1. CuAgAu2 in P4/mmm: r²SCAN bulk modulus 140 GPa